| Formula | Theory | Remark | Result |
|---|---|---|---|
| individual Mo adatom at the Ru(0001) B-step with triangular microfacets | r²SCAN+rVV10 | this method missed its lab check on barriers; the program warned about an electronic state; the slab's magnetism may be an artefact | activation energy for adatom hopping on the upper terrace 0.596 eV; energy barrier for an adatom at the upper step edge to hop down to the lower terrace 0.895 eV; exchange barrier for interlayer transport down the step, measured from the upper-edge site 0.492 eV |
| Pt monomer at a close-packed step on Nb(110) | r²SCAN+rVV10 | this method missed its lab check on barriers; the program warned about an electronic state; the slab's magnetism may be an artefact | activation energy for adatom hopping on the upper terrace 0.558 eV; energy barrier for an adatom at the upper step edge to hop down to the lower terrace 1.088 eV; Ehrlich–Schwöbel barrier via hopping (saddle-point energy at the step minus that on the terrace) 0.705 eV; exchange barrier for interlayer transport down the step, measured from the upper-edge site 0.557 eV; ΔEES for the exchange mechanism, ETS(descent) − ETS(terrace) 0.174 eV |